Calculated properties

In2SSe2 (C2/m, no. 12) by LDA (remark: doubtful: it includes the strain energy of another functional's geometry) -> E_form -0.49 eV atom⁻¹
PtPd3Ni4 (I4/mmm, no. 139) by PBEsol -> net spin moment 0.52 μ_B/atom